DFT results

Formula  System  Functional  Remark  Result
amorphous HfO2 surface with an OH density of 6.7 nm⁻²  reaction O-H* + SiMe2(nOct)(NMe2) → O-SiMe2(nOct)* + HNMe2 (SiMe2(nOct)(NMe2) = (dimethylamino)dimethyl(octyl)silane), supercell area 2.39 nm², p_gas = 10 Pa  transition-state theory on ωB97M-V//r2SCAN+rVV10  r2SCAN+rVV10 missed its lab check on sticking probabilities; a lower path may exist; includes a rearrangement of the surface; one patch of a glass that a learned potential made  log10 of the net turnover frequency in s⁻¹ at 150 °C, neglecting competing reactions -9.2; log10 of the net turnover frequency in s⁻¹ at 250 °C, neglecting competing reactions -5.5; log10 of the net turnover frequency in s⁻¹ at 350 °C, neglecting competing reactions -4.5; log10 of the net turnover frequency in s⁻¹ at 450 °C, neglecting competing reactions -4.7
SiOCH, modeled as methylated amorphous SiO2 with 2.8 Si-CH3 and 1.4 OH per nm²  reaction O-[C3H9Si]* + Si(OH)(OtBu)3 → O-Si(OtBu)3* + [C3H9Si]OH (Si(OH)(OtBu)3 = tris(tert-butoxy)(hydroxy)silane) at a full inhibitor layer of (dimethylamino)trimethylsilane (bound by SiMe3(NMe2) + H* → SiC3H9* + C2H7N; 0.7 per nm²), supercell area 1.45 nm², p_gas = 10 Pa  transition-state theory on ωB97M-V//r2SCAN+rVV10  not checked against measurements; a higher saddle may lie on the way; from a constrained structure, not a true saddle; one patch of a glass that a learned potential made; the slab may have a lower form; with estimated vibrations  log10 of the net turnover frequency in s⁻¹ at 150 °C, neglecting competing reactions -29.9; log10 of the net turnover frequency in s⁻¹ at 250 °C, neglecting competing reactions -24.9; log10 of the net turnover frequency in s⁻¹ at 350 °C, neglecting competing reactions -21.5
bare W(110)  (cyclopentadienyl)tris(dimethylamido)zirconium adsorbed on a full inhibitor layer of (dimethylamino)trimethylsilane (bound by SiMe3(NMe2) → SiC5H14N* + ½ H2; 2.0 per nm²), 1.48 nm² cell, gas at 10 Pa  transition-state theory on rev-vdW-DF2//r2SCAN+rVV10  not checked against measurements; with estimated vibrations  base-10 logarithm of the equilibrium fractional coverage of the intact adsorbate at 250 °C, without reactions -9.5
bare Ru(0001)  reaction Ir(acac)3 → Ir(acac)2* + acac* (Ir(acac)3 = tris(acetylacetonato)iridium), 1.57 nm² cell, gas at 10 Pa  transition-state theory on optB88-vdW//r2SCAN+rVV10  r2SCAN+rVV10 missed its lab check on sticking probabilities; crowded by its periodic images; the adsorbed molecule has a nearly broken bond; the product can fall back, so it assumes a further step that takes 1 s; with estimated vibrations  log10 of the net turnover frequency in s⁻¹ at 150 °C, neglecting competing reactions -1.4; log10 of the net turnover frequency in s⁻¹ at 250 °C, neglecting competing reactions 0.6; log10 of the net turnover frequency in s⁻¹ at 350 °C, neglecting competing reactions 0.6; log10 of the net turnover frequency in s⁻¹ at 450 °C, neglecting competing reactions 0.5
bare Cu(111)  bis(ethylcyclopentadienyl)ruthenium adsorbed on a full inhibitor layer of butyltrihydroxysilane (bound by Si(nBu)(OH)3 → SiC4H11O3* + ½ H2; 5.4 per nm²), less one molecule per cell,, 1.48 nm² cell  transition-state theory on r2SCAN+rVV10  not checked against measurements; the reference layer relaxed to a lower form; with estimated vibrations  decadic logarithm of the molecular desorption rate constant in s⁻¹ at 150 °C 12.9
bare TiN(100) surface  reaction [C2H3O2]* + RuCpEt(CO)2 → [C2H3O2]Ru(C5H5)Et(CO)* + CO (RuCpEt(CO)2 = dicarbonyl(cyclopentadienyl)(ethyl)ruthenium) at a full inhibitor layer of acetic acid (bound by AcOH → C2H3O2* + ½ H2; 5.6 per nm²), less one molecule per cell,, supercell area 1.78 nm², p_gas = 10 Pa  transition-state theory on optB88-vdW//r2SCAN+rVV10  not checked against measurements; from a constrained structure, not a true saddle; with estimated vibrations  log10 of the first-order rate constant for reaction of the adsorbed species, in s⁻¹, at 250 °C -21.3
amorphous Si3N4 surface with 4.3 F atoms and 4.3 NH groups per nm²  reaction Hf(MeCp)2Me(OMe) → Hf(MeCp)2(OMe)* + Me* (opening one of the surface's Si-N bonds; Hf(MeCp)2Me(OMe) = methoxo(methyl)bis(methylcyclopentadienyl)hafnium), 1.16 nm² supercell  optB88-vdW//r2SCAN+rVV10  r2SCAN+rVV10 missed its lab check on barriers; its edge-sharing tetrahedra may be unusually reactive; one patch of a glass that a learned potential made; the saddle may be that of another motion; the slab has a lower form  activation energy E_a referenced to the adsorbed state 1.22 eV; transition-state energy referenced to the reactants at infinite separation 0.01 eV